Calculated properties

compound	system	method	TS bond length of the reacting Ta–Cl pair [Å]	TS bond length of the reacting Ta–Mo pair [Å]	TS bond length of the reacting Cl–Mo pair [Å]
bare Mo(110)	reaction TaCl5 → TaCl4* + Cl* at a full inhibitor layer of butanethiol (bound by BuSH → C4H9S* + ½ H2; 5.9 per nm²), less one molecule per cell,, 1.54 nm² cell	r2SCAN+rVV10	3.42	2.95	2.53